First-principles data

With PBEsol ΔSCF on r2SCAN+rVV10 geometries, we obtain for a surface Zn atom (bonded to 3 O and 2 F; 1.4 Å below the adsorbate-free surface's top heavy atom) beside intact adsorbed iPrOH on fluorinated wurtzite ZnO(10-10), with 11.9 F per nm² (coverage 0.75 per nm²) (remark: its lab check passed, but had no case like this; the surface is metastable, as it has a lower form; a bond of the surface opens) a Zn 2p3/2 binding energy shift relative to the substrate peak of 0.12 eV.

Calculations on a surface Zn atom (bonded to 3 S, and to S of the adsorbate; 2.1 Å below the adsorbate-free surface's top heavy atom) beside reacted EtSH (bonded to the surface, from which H2S came loose) on zinc-blende ZnS(110) with one H2S per top-layer Zn, one third dissociated to SH + H (coverage 0.82 × 10¹⁴ cm⁻²) with PBEsol ΔSCF on r2SCAN+rVV10 geometries (remark: its lab check passed, but had no case like this; the surface is metastable, as it has a lower form; other products may be lower) yield a Zn 2p3/2 binding energy shift relative to the substrate peak of -0.05 eV.